At the PET-OMat-S (machine-learned potential) level, Ca2Rh in I4/mcm shows an elastic Debye temperature θD of 250.1 K.
According to DFT-r2SCAN, BaAsP2 in P-1 has an elastic Debye temperature θD of 263.2 K.